First-principles data

Task: estimate the r2SCAN+rVV10 result for SiCl₄/chlorinated rutile-TiO₂(110) (Cl_t 2.6 nm⁻², Cl_br 2.6 nm⁻²) (non-dissociative adsorption, θ = 0.87 nm⁻²).
Answer: minimum Cl-Ti distance between adsorbate Cl and surface Ti 3.10 angstrom and largest change in silicon-chlorine bond length on adsorption 0.036 angstrom

Task: estimate the rev-vdW-DF2 result for BCl3 adsorbed on bare Ti(0001) (coverage 0.84 per nm², intact) (remark: the program warned about an electronic state; at best metastable, as a reacted form is lower in r2SCAN+rVV10).
Answer: minimum Cl-Ti distance between adsorbate Cl and surface Ti 2.47 angstrom

Q: What does r2SCAN+rVV10 give for TiCl₄ on the clean TiO₂-terminated tetragonal SrTiO₃(001) surface (non-dissociative adsorption, θ = 0.83 nm⁻²) (remark: partly dissociated, with a bond stretched by over 18%; the real surface's reconstruction is left out; at best metastable, as a reacted form is lower in r2SCAN+rVV10; a bond of the surface opens)?
A: The minimum Cl-Ti distance between adsorbate Cl and surface Ti is 2.34 angstrom, the minimum Ti-O distance between adsorbate Ti and surface O is 1.75 angstrom and the largest change in titanium-chlorine bond length on adsorption is 0.537 angstrom.

Task: estimate the vdW-DF2 result for Cl₂ on clean TiN(100) (coverage 0.86 per nm², reacted: split into 2 × Cl (on Ti), 1 Cl-Cl bond opened).
Answer: minimum Cl-Ti distance between adsorbate Cl and surface Ti 2.34 angstrom